{"compound": "gaseous Ga(OH)(Me-amd)2", "system": "name: bis(N,N'-dimethylacetamidinato)(hydroxo)gallium", "method": "ωB97M-V//ωB97X-D3(BJ)", "remark": "not checked against measurements; the ion is at best metastable", "anion vertical detachment energy (the anion is rearranged) [eV]": 2.51}
{"compound": "gaseous Ge(NH2)(dmamp)", "system": "name: amido(1-dimethylamino-2-methyl-2-propoxo)germanium", "method": "ωB97M-V//ωB97X-D3(BJ)", "remark": "not checked against measurements; the ion is at best metastable", "anion vertical detachment energy (the anion is rearranged) [eV]": 0.57}
{"compound": "gaseous CoCp(CO)(OH2)", "system": "name: aqua(carbonyl)(cyclopentadienyl)cobalt", "method": "PBE0-D3(BJ)//ωB97X-D3(BJ)", "remark": "not checked against measurements", "anion vertical detachment energy (the anion is in loosely held pieces) [eV]": 1.76}
{"compound": "gaseous MnEt(CO)4", "system": "name: tetracarbonyl(ethyl)manganese", "method": "ωB97M-V//ωB97X-D3(BJ)", "remark": "not checked against measurements", "anion vertical detachment energy (the anion is rearranged) [eV]": 2.23}
{"compound": "gaseous PtMe3(NH2)", "system": "name: amidotrimethylplatinum", "method": "r2SCAN-D4//ωB97X-D3(BJ)", "remark": "not checked against measurements; lacks the spin-orbit correction", "anion vertical detachment energy [eV]": 2.94}
{"compound": "gaseous SnMe3(OSiH3)", "system": "name: trimethyl(siloxo)tin", "method": "CCSD(T)//ωB97X-D3(BJ)", "remark": "not checked against measurements; the ion is at best metastable", "anion vertical detachment energy [eV]": 1.69}